La₂In (001) in Pnma, #62, 4.9 Å slab
functional: BLYP
remark: doubtful: it includes the strain energy of another functional's geometry
surface energy: 0.6 J/m²

Ta₂NbW₃Al₂ in C2, #5
functional: PET-OMAD-S (machine-learned potential)
ΔE_f: -0.1 eV per atom

Sr₂TiGaO₆ in Fm-3m, #225, neutral interstitial oxygen, 30-atom host supercell, chemical potentials taken from the elemental phases
functional: DFT (PBEsol)
defect formation enthalpy ΔH_f: 1.2 eV

ZrS₂ (100) in P2₁/m, #11, 9.6 Å slab
functional: DFT (r2SCAN)
surface energy: 0.2 J/m²

MgCdS₂ in Cm, #8
functional: MACE-MPA-0+D3(BJ) (machine-learned potential)
G_H: 16.00 GPa
Young's modulus (Voigt–Reuss–Hill average): 44.02 GPa
ν (Hill average): 0.376
longitudinal sound velocity v_l (polycrystalline): 4.784 km s⁻¹
polycrystalline shear wave velocity: 2.135 km s⁻¹
Debye characteristic temperature from elastic data: 249.5 K

La₂Au₃Ag in Fmmm, #69, indium at the gold position (site 1 of 2), site fraction 1/18
functional: DFT (PBEsol)
density of electronic states g(E) within roughly 0.4 eV on either side of the Fermi level: 0.717 states/eV per atom

MgRuAs in P4/nmm, #129
functional: hybrid DFT (HSE06)
density of electronic states g(E) within roughly 0.4 eV on either side of the Fermi level: 0.391 states/eV per atom

LaYBi (100) in P4/nmm, #129, 9.2 Å slab
functional: hybrid DFT (HSE06)
calculated E_g: 0.0 eV

Cs3KCl4 in Cmmm, neutral Cs vacancy (site 2 of 2), 32-atom cell
functional: TASK
net spin magnetisation per cell: 1 μB
maximum local spin moment: 0.092 μB

CuBS₂ in I-42d, #122, nickel at the boron position, site fraction 1/10
functional: DFT (LDA)
remark: doubtful: it includes the strain energy of another functional's geometry
substitutional energy: 1.2 eV

ZnTe in P-3m1, #164, neutral interstitial zinc, 36 atoms/cell
functional: rVV10
calculated gap between the highest occupied and lowest unoccupied levels: 0.000 eV

CdHg₂Se₂Te (110) in Cmc2₁, #36, 19.8 Å slab
functional: Stillinger-Weber (force field)
surface energy: 0.6 J/m²

LaCoBC in P4/nmm, #129
functional: HISS
remark: doubtful: the cells may be in different spin or electronic states, so their differences needn't come from the stated change
net magnetization: 0.3 μ_B/atom

Hf₄RuZn₃ (110) in P4/mmm, #123, 11.5 Å slab
functional: DFT (PBEsol)
density of electronic states g(E) within roughly 0.2 eV on either side of the Fermi level: 0.708 states/eV per atom

MgScGa in P31m, neutral Sc vacancy, 27-atom cell
functional: hybrid DFT (HSE06)
density of electronic states g(E) within roughly 0.4 eV on either side of the Fermi level: 0.362 states/eV per atom

FePt₂Au in R-3m, #166
functional: DFT (r2SCAN)
net magnetization: 0.9 μ_B/atom